* hydroxylated monoclinic HfO2(-111), with 2.3 terminal OH and 2.3 bridging OH per nm², surface Hf atom (bonded to 6 O, and to Cl of the adsorbate; 1.9 Å below the adsorbate-free surface's top heavy atom; one of 2 alike) beside intact adsorbed PCl3, coverage 0.76 per nm²: r²SCAN on r²SCAN+rVV10 geometries (remark: at best metastable, as a reacted form is lower) ground-state q_Bader(Hf) 2.63 e, Bader charge on core-ionised Hf, counting the hole's positive charge 2.76 e, initial-state Hf 4f7/2 CLS range over like atoms (max − min) 0.07 eV